Calculated properties

r²SCAN molecular dynamics predicts that the recoil ejection of OH from the surface of 4H-SiC(0001), with one OH on each top Si atom (single trajectory, recoil energy 6.957 eV, whole OH group kicked along the outward surface normal, 1 O–Si bond to the surface, group's O atom 0.41 Å below the topmost atom, 0.98 nm² cell, 0 K) has an atomic-sphere magnetic moment of the OH group at t = 6.34 fs of 0.00 Bohr magnetons, an atomic-sphere magnetic moment of the OH group at t = 13.87 fs of 0.00 Bohr magnetons, an atomic-sphere magnetic moment of the OH group at t = 22.73 fs of 0.38 Bohr magnetons, an atomic-sphere magnetic moment of the OH group at t = 33.23 fs of 0.54 Bohr magnetons, an atomic-sphere magnetic moment of the OH group at t = 46.73 fs of 0.64 Bohr magnetons and an atomic-sphere magnetic moment of the OH group at t = 61.73 fs of 0.64 Bohr magnetons.